[LC-ωPBE-D3(BJ)/SMD//B3LYP-D4] hydrolytic Si–N scission mediated by aqueous H₃PO₄ in a Si(NHSiH₃)₂(OH)-NHSiH₃ cluster representing silicon nitride, 3 further explicit waters, etchant at 1 mol/L, associative path (remark: this method missed its lab check; the vibrations don't confirm a saddle): Gibbs energy of the fifth transition state relative to the separated reactants (Si-O breaks, 25 °C) = 43.9 kJ/mol
[ωB97M-V/C-PCM//B3LYP-D4] Si–N bond cleavage by H2O, aided by H₂PO₄⁻(aq), in the SiF₃-N(SiH₃)₂ cluster model of silicon nitride, 3 further explicit waters, etchant at 1 mol/L, associative path (remark: this method missed its lab check; in ωB97M-V/SMD it lies below a neighboring minimum, so is no barrier from that side): Gibbs energy of the fifth transition state relative to the separated reactants (Si-N breaks and H transfer, 25 °C) = 8.5 kJ/mol
[LC-ωPBE-D3(BJ)/SMD//B3LYP-D4] hydrolysis of Si(NH₂)₃–NHSi(CH₃)₃ (a cluster mimicking SiCN) at the Si–N bond promoted by H₃PO₄(aq), 3 further explicit waters, etchant at 1 mol/L, associative path (remark: this method missed its lab check; the vibrations don't confirm a saddle): Gibbs energy of the fifth transition state relative to the separated reactants (H transfer, 25 °C) = -26.8 kJ/mol
[PBE0-D3(BJ)/SMD//B3LYP-D4] the aqueous cleavage of the Si-N bond of Si(NH2)2F-NHSiH3 (a cluster model of silicon nitride) by water, 3 further explicit waters, in pure water, associative path (remark: this method missed its lab check; the vibrations don't confirm a saddle): Gibbs energy of the fifth transition state relative to the separated reactants (Si-N breaks, 25 °C) = 21.3 kJ/mol
[LC-ωPBE-D3(BJ)/SMD//B3LYP-D4] hydrolytic Si–N scission by the acid H₃O⁺(aq) in a Si(NH₂)₃-NHSiH₃ cluster representing silicon nitride, 3 further explicit waters, etchant at 1 mol/L, associative path (remark: this method missed its lab check; in ωB97M-V/SMD it lies below a neighboring minimum, so is no barrier from that side): Gibbs energy of the fifth transition state relative to the separated reactants (H transfer, 25 °C) = -65.8 kJ/mol
[r²SCAN-D4/SMD//B3LYP-D4] H₃PO₄-assisted hydrolysis of the Si–N bond of Si(OH)-NH at a corner of the Si₄(NH)₆ cage (silicon nitride cluster model, other corners H-terminated) in aqueous solution, 3 further explicit waters, etchant at 1 mol/L, associative path (remark: this method missed its lab check; the vibrations don't confirm a saddle): Gibbs energy of the fifth transition state relative to the separated reactants (Si-O breaks, 25 °C) = -7.4 kJ/mol
[PBE0-D3(BJ)/SMD//B3LYP-D4] hydrolysis of Si(NH₂)₃–N(CH₃)SiH₃ (a cluster mimicking SiCN) at the Si–N bond promoted by H₃PO₄(aq), 3 further explicit waters, etchant at 1 mol/L, associative path (remark: this method missed its lab check; in ωB97M-V/SMD it lies below a neighboring minimum, so is no barrier from that side): Gibbs energy of the fifth transition state relative to the separated reactants (2 H transfers, 25 °C) = -59.5 kJ/mol, Gibbs energy of the seventh transition state relative to the separated reactants (H transfer, 25 °C) = -57.6 kJ/mol, Gibbs energy of the eighth transition state relative to the separated reactants (H transfer, 25 °C) = -49.5 kJ/mol
[ωB97M-V/SMD//B3LYP-D4] the aqueous cleavage of the Si-O bond of SiF3-OSi(OH)3 (a cluster model of SiO2) by HO2⁻ (keeping its O-O bond), 3 further explicit waters, etchant at 1 mol/L, associative path (remark: this method missed its lab check; the vibrations don't confirm a saddle): Gibbs energy of the fifth transition state relative to the separated reactants (H transfer, 25 °C) = -23.3 kJ/mol
[PBE0-D3(BJ)/SMD//B3LYP-D4] aqueous-phase Si-N cleavage by HF + AcOH in Si(NH₂)₃-NH₂ (SiN cluster model), 3 further explicit waters, etchant at 1 mol/L, its parts already together, associative path (remark: this method missed its lab check): Gibbs energy of the fifth transition state relative to the separated reactants (H transfer, 25 °C) = -53.8 kJ/mol, Gibbs energy of the fifth intermediate relative to the separated reactants (adduct, 25 °C) = -109.7 kJ/mol, Gibbs energy of the sixth transition state relative to the separated reactants (Si-N breaks, 25 °C) = -70.6 kJ/mol, Gibbs energy of the product complex relative to the separated reactants (25 °C) = -124.2 kJ/mol
[r²SCAN-D4/SMD//B3LYP-D4] HF-induced splitting of the Si–N bond in a water-solvated silicon nitride cluster (Si(NH₂)₂F-NHSiH₃), 4 further explicit waters, etchant at 1 mol/L, associative path (remark: this method missed its lab check; a structure keeps a stray imaginary mode; the vibrations don't confirm a saddle): Gibbs energy of the fifth transition state relative to the separated reactants (H transfer, 25 °C) = -41.9 kJ/mol
[LC-ωPBE-D3(BJ)/SMD//B3LYP-D4] aqueous reaction Si(NH₂)₃-NHSiH₃ + HF + H₃PO₄ (Si–N cleavage, silicon nitride cluster model), 3 further explicit waters, etchant at 1 mol/L, its parts already together, associative path (remark: this method missed its lab check): Gibbs energy of the fifth transition state relative to the separated reactants (H transfer, 25 °C) = -124.0 kJ/mol, Gibbs energy of the fifth intermediate relative to the separated reactants (adduct, 25 °C) = -133.8 kJ/mol, Gibbs energy of the sixth transition state relative to the separated reactants (Si-N breaks, 25 °C) = -85.0 kJ/mol, Gibbs energy of the product complex relative to the separated reactants (25 °C) = -131.2 kJ/mol
[ωB97M-V/SMD//B3LYP-D4] the aqueous cleavage of the Ge-O bond of Ge(OH)F2-OGe(OH)3 (a cluster model of GeO2) by OH⁻, 3 further explicit waters, etchant at 1 mol/L, associative path (remark: this method missed its lab check): Gibbs energy of the fifth transition state relative to the separated reactants (2 H transfers, 25 °C) = -48.5 kJ/mol, Gibbs energy of the fifth intermediate relative to the separated reactants (adduct, 25 °C) = -68.5 kJ/mol, Gibbs energy of the sixth transition state relative to the separated reactants (Ge-O breaks, 25 °C) = -66.5 kJ/mol, Gibbs energy of the product complex relative to the separated reactants (25 °C) = -99.0 kJ/mol